At the r2SCAN on r2SCAN+rVV10 geometries level, a freestanding ZrO₂ membrane with (011) faces and 12 cation layers, derived from the polar oIII polymorph (Pca2_1) (spontaneous polarization along c, positive termination gains 1 F⁻ and negative termination has 1 O swapped for F, both per 38 Å²) (remark: not checked against measurements; the bare film is only metastable) shows an E(modified film + released H₂O) − E(bare film + consumed HF), per pair of charges added to the faces of -4.744 eV.

At the r2SCAN on r2SCAN+rVV10 geometries level, an m-Hf₀.₅Zr₀.₅O₂ (101) slab in vacuum (P21/c, 8 cation layers) (alternating Hf and Zr planes, 2 H₂O adsorbed per 41 Å² cell on each surface) (remark: not checked against measurements) shows an E − E_ref (ref.: bulk monoclinic P21/c with isolated H₂O at 0 K) of 103.8 meV per cation.

According to harmonic transition-state theory on optB88-vdW//rev-vdW-DF2, the reaction Ir(CH2CHCH2)(CO)2* → Ir(CH2CHCH2)(CO)* + CO* on Ir(100) (remark: the same calculation in rev-vdW-DF2 missed its lab check on barriers) has a log10 of the forward rate coefficient in s⁻¹ at 200 °C of 12.3, a log10 of the forward rate coefficient in s⁻¹ at 300 °C of 12.4, a log10 of the forward rate coefficient in s⁻¹ at 400 °C of 12.5 and a base-10 logarithm of the per-site reverse rate constant in s⁻¹ at 300 °C and unit coverages of 7.9.

According to RPBE at r2SCAN's lattice, Al replacing La adjacent to an O-site vacancy in A-type La₂O₃ (charge +2, at a 6-fold site of O, 4-fold site of O and a 4-fold site of O, C1 symmetry, local vibrational mode: the 3rd highest of 4, mainly a stretch of O-Al) (remark: its lab check passed, but had no case like this) has a harmonic frequency of 616 1/cm.